{"formula": "wurtzite ZnO", "sg": "P63mc", "case": "Ga on Zn's site next to N on O's site, charge 0, Cs symmetry, local vibrational mode: the 2nd highest of 4", "xc": "RPBE at r2SCAN's lattice", "remark": "its lab check passed, but had no case like this; may lie within the host's longitudinal optical band", "harmonic frequency ω [cm^-1]": 610}
{"formula": "otherwise H-covered Si(110)", "case": "band of the antisymmetric Ge-H stretch of GeH3 bonded to Ge (2 modes per cell) at the reacting site after the step Ge2H6(g) → GeH3* + GeH3* (at two bonded surface atoms (bare Ge and bare Ge)), 1.3 nm² cell", "xc": "r2SCAN+rVV10", "remark": "the product may have lower forms", "harmonic band position averaged over modes with intensities as weights [cm^-1]": 2131, "band position with Morse anharmonic correction [cm^-1]": 2054, "harmonic wavenumber after deuteration (H → D) [cm^-1]": 1520}
{"formula": "(101) surface of α-cristobalite SiO2 with 4.9 Q³ silanols/nm²", "case": "band of the Hf-N stretch of N bonded to two C and Hf (mixed with the skeletal bend at N bonded to two C and Hf; rock of CH3 bonded to N; 2 modes per cell) at the reacting site after the step Ge-O-H* + Hf(NMe2)4 → Ge-O-Hf(NMe2)3* + HNMe2 (earlier: GeCl4 binds at O-H and loses Cl as HCl, then H2O replaces the grafted group's Cl with OH, releasing HCl (three times)), supercell cross-section 1.6 nm²", "xc": "rev-vdW-DF2", "remark": "such values missed their lab check in r2SCAN+rVV10; the product may have lower forms", "harmonic band position averaged over modes with intensities as weights [cm^-1]": 511}
{"formula": "OH-covered monoclinic HfO2(-111) (2.3 terminal OH nm⁻², 2.3 bridging OH nm⁻²)", "case": "band of the symmetric Mo-O stretch of O bonded to Hf and Mo (one mode per cell) at the reacting site after the step O-MoO2Cl* + H2O → O-MoO2(OH)* + HCl (earlier: MoO2Cl2 binds at O-H and loses Cl as HCl), supercell cross-section 1.3 nm²", "xc": "r2SCAN+rVV10", "remark": "such values missed their lab check in r2SCAN+rVV10; the product may have lower forms", "harmonic frequency ω [cm^-1]": 879, "harmonic wavenumber after deuteration (H → D) [cm^-1]": 879}
{"formula": "3C-SiC", "sg": "F-43m", "case": "B on Si's site next to B on Si's site, 3C polytype, charge 0, Cs symmetry, local vibrational mode: the 2nd highest of 4, mostly of atoms other than the defect's B and B, in a phonon gap", "xc": "RPBE at r2SCAN's lattice", "remark": "its lab check passed, but had no case like this", "harmonic frequency ω [cm^-1]": 716}
{"formula": "bare Ir(111)", "case": "band of the umbrella of CH3 bonded to N (mixed with the antisymmetric deformation of CH3 bonded to N; 7 modes per cell) at the reacting site after the step Ti(NMe2)4 → Ti(NMe2)3* + NMe2*, 1.0 nm² cell", "xc": "rev-vdW-DF2", "remark": "such values missed their lab check in r2SCAN+rVV10; the product may have lower forms", "harmonic band position averaged over modes with intensities as weights [cm^-1]": 1384}
{"formula": "uncovered (110) face of molybdenum", "case": "band of the antisymmetric Ta-Cl stretch of Cl bonded to Mo and Ta (mixed with the symmetric Mo-Cl stretch of Cl bonded to three Mo; one mode per cell) at the reacting site after the step TaCl5 → TaCl4* + Cl*, supercell cross-section 1.1 nm²", "xc": "DFT-PBEsol", "remark": "such values missed their lab check in r2SCAN+rVV10; the product may have lower forms", "harmonic frequency ω [cm^-1]": 309}
{"formula": "clean α-Al2O3(0001) surface", "case": "band of the rock of CH3 bonded to N (the 3rd highest in wavenumber of 4 such; one mode per cell) at the reacting site after the step SiMe2(NMe2)2 → SiMe2(NMe2)* + NMe2*, supercell cross-section 1.4 nm²", "xc": "DFT-PBEsol", "remark": "such values missed their lab check in r2SCAN+rVV10; other bonds also changed, which the equation doesn't show; the product may have lower forms", "harmonic frequency ω [cm^-1]": 1147}